First-principles data

With DD-PBE0, we obtain for one added water molecule (whole or as two hydroxyls) in amorphous In-Ga-Zn oxide (In:Ga:Zn = 1:3:2) (at a site beside a void where it rests at charge 0 as two hydroxyls, with O bonded to Zn at 2.09 Å, In at 2.27 Å, In at 2.31 Å, and O bonded to Ga at 2.00 Å, Ga at 2.05 Å, Fermi level at the conduction band minimum, against water vapour) (remark: a learned potential made the glass; not checked against measurements, and a related check on crystals missed; without dispersion; one site in one model) an E^f (q = 0) of -0.38 eV. Calculations on Sn cluster with 2 atoms on Cu(111) (putative global minimum, unreacted with the surface) with GGA-PBEsol (remark: the same calculation in r2SCAN+rVV10 missed its lab check) yield a per-atom dissociation energy of the supported cluster into isolated adatoms of 0.19 eV and an E_(N−1) + E_1 − E_N (adsorbed clusters and isolated adatom) of 0.37 eV. With r²SCAN, we obtain for B4LaOs4 in #86 (r2SCAN-relaxed structure) an areal ballistic conductance for transport normal to the (001) plane of 0.430 ×10¹⁵ S/m², an areal ballistic conductance for transport normal to the (100) plane of 0.339 ×10¹⁵ S/m², an areal ballistic conductance for transport normal to the (110) plane of 0.341 ×10¹⁵ S/m², an areal ballistic conductance for transport normal to the (101) plane of 0.410 ×10¹⁵ S/m² and an areal ballistic conductance for transport normal to the (111) plane of 0.397 ×10¹⁵ S/m². With r²SCAN, we obtain for a Zn atom (neighbours O at 1.88, 1.93, 1.98 and 2.07 Å; nearest metal Zn at 2.74 Å; 4.34 Å from the defect) at interstitial H (charge 0; as H on metal; nearest metals Zn at 1.7 Å, Zn at 2.0 Å, Zn at 2.5 Å, In at 2.6 Å and Zn at 3.0 Å) in amorphous 5:1:6 indium-gallium-zinc oxide (remark: a learned potential made the glass; the structure isn't a minimum in HSE06; this form is never the stable one in HSE06) an integrated s spin density within the atom's PAW sphere of -0.002 electrons, a p-projected spin density integrated over the atomic PAW sphere of 0.004 electrons and a d spin density integrated over the atom's PAW sphere of 0.017 electrons.